Computed values

r2SCAN run on Sc4RuAg (P4/mmm) finished: ruthenium electric field gradient (Vzz) = 5.69 ×10²¹ V/m², Ru-site field-gradient asymmetry parameter = 0.00, Ru quadrupolar coupling magnitude = 63.3 MHz, frequency of the uppermost Ru NQR line = 19.0 MHz, silver electric field gradient (Vzz) = -2.06 ×10²¹ V/m², Ag-site field-gradient asymmetry parameter = 0.00
r2SCAN run on Pd2SnSb (P-6m2) finished: palladium electric field gradient (Vzz) = -6.57 ×10²¹ V/m², Pd-site field-gradient asymmetry parameter = 0.00, Pd quadrupolar coupling magnitude = 105 MHz, frequency of the uppermost Pd NQR line = 31.5 MHz, tin electric field gradient (Vzz) = 6.99 ×10²¹ V/m², Sn-site field-gradient asymmetry parameter = 0.00
r2SCAN run on KTlGeF6 (P312) finished: potassium electric field gradient (Vzz) = 3.03 ×10²¹ V/m², K-site field-gradient asymmetry parameter = 0.00, K quadrupolar coupling magnitude = 4.42 MHz, frequency of the uppermost K NQR line = 2.21 MHz, thallium electric field gradient (Vzz) = 1.11 ×10²¹ V/m², Tl-site field-gradient asymmetry parameter = 0.00
r2SCAN run on HfFe2Si2 (I4/mmm) finished: silicon electric field gradient (Vzz) = 0.56 ×10²¹ V/m², Si-site field-gradient asymmetry parameter = 0.00
r2SCAN run on Hf2TaAl (P4/mmm) finished: hafnium electric field gradient (Vzz) = -16.7 ×10²¹ V/m², Hf-site field-gradient asymmetry parameter = 0.40, Hf quadrupolar coupling magnitude = 1358 MHz, frequency of the uppermost Hf NQR line = 286 MHz, tantalum electric field gradient (Vzz) = -13.9 ×10²¹ V/m², Ta-site field-gradient asymmetry parameter = 0.00
r2SCAN run on La2Pd4Pt2Ge (I4/mmm) finished: lanthanum electric field gradient (Vzz) = 5.00 ×10²¹ V/m², La-site field-gradient asymmetry parameter = 0.00, La quadrupolar coupling magnitude = 24.9 MHz, frequency of the uppermost La NQR line = 5.34 MHz, palladium electric field gradient (Vzz) = -8.60 ×10²¹ V/m², Pd-site field-gradient asymmetry parameter = 0.26
r2SCAN run on Pt2AgIn (Cmmm) finished: silver electric field gradient (Vzz) = -3.57 ×10²¹ V/m², Ag-site field-gradient asymmetry parameter = 0.70, indium electric field gradient (Vzz) = -6.39 ×10²¹ V/m², In-site field-gradient asymmetry parameter = 0.41, In quadrupolar coupling magnitude = 119 MHz, frequency of the uppermost In NQR line = 19.6 MHz
r2SCAN run on Nb3Mo4Cr (P4/mmm) finished: chromium electric field gradient (Vzz) = -2.66 ×10²¹ V/m², Cr-site field-gradient asymmetry parameter = 0.00, Cr quadrupolar coupling magnitude = 9.65 MHz, frequency of the uppermost Cr NQR line = 4.83 MHz
r2SCAN run on Cu3CrSe4 (I-42m) finished: chromium electric field gradient (Vzz) = -0.10 ×10²¹ V/m², Cr quadrupolar coupling magnitude = 0.379 MHz, selenium electric field gradient (Vzz) = 1.05 ×10²¹ V/m², Se-site field-gradient asymmetry parameter = 0.70
r2SCAN run on Y2Cu6Zn (P-3m1) finished: yttrium electric field gradient (Vzz) = -0.58 ×10²¹ V/m², Y-site field-gradient asymmetry parameter = 0.00, copper electric field gradient (Vzz) = 2.21 ×10²¹ V/m², Cu-site field-gradient asymmetry parameter = 0.18, Cu quadrupolar coupling magnitude = 11.8 MHz, frequency of the uppermost Cu NQR line = 5.91 MHz
r2SCAN run on ThMgPd2Ge2 (P-3m1) finished: thorium electric field gradient (Vzz) = -1.84 ×10²¹ V/m², Th-site field-gradient asymmetry parameter = 0.00, Th quadrupolar coupling magnitude = 138 MHz, frequency of the uppermost Th NQR line = 41.5 MHz, magnesium electric field gradient (Vzz) = 0.32 ×10²¹ V/m², Mg-site field-gradient asymmetry parameter = 0.00
r2SCAN run on YIn2Al (P4/mmm) finished: yttrium electric field gradient (Vzz) = 0.58 ×10²¹ V/m², Y-site field-gradient asymmetry parameter = 0.00, indium electric field gradient (Vzz) = 11.2 ×10²¹ V/m², In-site field-gradient asymmetry parameter = 0.12, In quadrupolar coupling magnitude = 210 MHz, frequency of the uppermost In NQR line = 34.9 MHz
r2SCAN run on CmAsO4 (I41/a) finished: arsenic electric field gradient (Vzz) = 3.70 ×10²¹ V/m², As-site field-gradient asymmetry parameter = 0.00, As quadrupolar coupling magnitude = 27.8 MHz, frequency of the uppermost As NQR line = 13.9 MHz, oxygen electric field gradient (Vzz) = 13.5 ×10²¹ V/m², O-site field-gradient asymmetry parameter = 0.25
r2SCAN run on CaNi4Cu (F-43m) finished: calcium electric field gradient (Vzz) = 0.00 ×10²¹ V/m², nickel electric field gradient (Vzz) = -0.17 ×10²¹ V/m², Ni-site field-gradient asymmetry parameter = 0.00, Ni quadrupolar coupling magnitude = 0.674 MHz, frequency of the uppermost Ni NQR line = 0.337 MHz, copper electric field gradient (Vzz) = 0.00 ×10²¹ V/m²
r2SCAN run on wurtz-stannite copper cadmium tin sulfide finished: copper electric field gradient (Vzz) = -1.14 ×10²¹ V/m², Cu-site field-gradient asymmetry parameter = 0.88, Cu quadrupolar coupling magnitude = 6.07 MHz, frequency of the uppermost Cu NQR line = 3.40 MHz, cadmium electric field gradient (Vzz) = 0.84 ×10²¹ V/m², Cd-site field-gradient asymmetry parameter = 0.51
r²SCAN+U+rVV10 run on Rb2CdNiCl6 (R-3m) finished: cadmium electric field gradient (Vzz) = -1.22 ×10²¹ V/m², Cd-site field-gradient asymmetry parameter = 0.05
r²SCAN+rVV10 run on C10H16CaCuO10 (P-1) finished: calcium electric field gradient (Vzz) = -2.15 ×10²¹ V/m², Ca-site field-gradient asymmetry parameter = 0.22, Ca quadrupolar coupling magnitude = 2.13 MHz, frequency of the uppermost Ca NQR line = 0.453 MHz, copper electric field gradient (Vzz) = -4.42 ×10²¹ V/m², Cu-site field-gradient asymmetry parameter = 0.28
r²SCAN+rVV10 run on PbV2O6 (lead metavanadate) (C2/m) finished: lead electric field gradient (Vzz) = 7.56 ×10²¹ V/m², Pb-site field-gradient asymmetry parameter = 0.17
r²SCAN+rVV10 run on Na2CeHfSe4 (P2/m) finished: hafnium electric field gradient (Vzz) = 4.97 ×10²¹ V/m², Hf-site field-gradient asymmetry parameter = 0.97, Hf quadrupolar coupling magnitude = 405 MHz, frequency of the uppermost Hf NQR line = 78.0 MHz
r2SCAN run on Ta2V3Al (R-3m) finished: tantalum electric field gradient (Vzz) = -2.77 ×10²¹ V/m², Ta-site field-gradient asymmetry parameter = 0.00, Ta quadrupolar coupling magnitude = 212 MHz, frequency of the uppermost Ta NQR line = 45.5 MHz, vanadium electric field gradient (Vzz) = 3.81 ×10²¹ V/m², V-site field-gradient asymmetry parameter = 0.10
r2SCAN run on Mg3ZrPt4 (Pmma) finished: zirconium electric field gradient (Vzz) = -3.75 ×10²¹ V/m², Zr-site field-gradient asymmetry parameter = 0.29, Zr quadrupolar coupling magnitude = 16.0 MHz, frequency of the uppermost Zr NQR line = 4.71 MHz
r²SCAN+U run on Ba2Y2CuPtO8 (Pnma) finished: copper electric field gradient (Vzz) = -17.4 ×10²¹ V/m², Cu-site field-gradient asymmetry parameter = 0.03, Cu quadrupolar coupling magnitude = 92.8 MHz, frequency of the uppermost Cu NQR line = 46.4 MHz
r2SCAN run on Sc2Mn17C2 (C2/m) finished: scandium electric field gradient (Vzz) = 3.11 ×10²¹ V/m², Sc-site field-gradient asymmetry parameter = 0.81, Sc quadrupolar coupling magnitude = 16.5 MHz, frequency of the uppermost Sc NQR line = 3.30 MHz, carbon electric field gradient (Vzz) = 1.21 ×10²¹ V/m², C-site field-gradient asymmetry parameter = 0.74
r2SCAN run on Ca2YIn9 (P4/mmm) finished: calcium electric field gradient (Vzz) = 0.21 ×10²¹ V/m², Ca-site field-gradient asymmetry parameter = 0.00, Ca quadrupolar coupling magnitude = 0.206 MHz, frequency of the uppermost Ca NQR line = 0.044 MHz, yttrium electric field gradient (Vzz) = -1.25 ×10²¹ V/m², Y-site field-gradient asymmetry parameter = 0.00